Computed values

compound, symmetry, case, method, remark, result, experiment
RbYLuF7, "Amm2, orthorhombic", -, GGA-PBEsol, -, static εr 9.4, -
LaLuO3 (lanthanum lutetium oxide), "P3m1, trigonal", at 6 gigapascals, PET-OMat-S (machine-learned potential), without LO-TO splitting, top zone-centre optical mode 533 cm⁻¹, -
fluorite-type PtGa2, "Fm-3m, cubic", "+2% strain along [001], no Poisson relaxation", HSE06, -, computed energy band gap 0.00 eV, "unstrained PtGa2 (CaF2 type, Fm-3m): band gap = 0 eV (a metal, no gap)"
LiCuS, P-6m2, -, GGA-PBEsol, -, heat of formation -0.69 eV/atom, -
Mg2Pt4Zn2B, "I4/mmm, tetragonal", -, vdW-DF2, -, atomic volume 16.1 Å³ per atom, -
TiAgSn, "F-43m, cubic", -, PET-OMat-S (machine-learned potential), not the ground state, polycrystalline P-wave velocity 3.976 km/s; polycrystalline transverse sound velocity 1.834 km/s; Debye temperature from elastic constants 221.5 K, -
BeSe (beryllium selenide), "P4_2/mnm, tetragonal", -, PBEsol+D3(BJ), doubtful: it includes the strain energy of another functional's geometry, heat of formation -0.69 eV/atom, -
Mg2Hg2SSe3, "P3m1, trigonal", -3% (10-10) biaxial strain, PET-OMAD-S (machine-learned potential), -, min. optical phonon freq. at Γ (imag. as negative) 15.76 cm⁻¹, -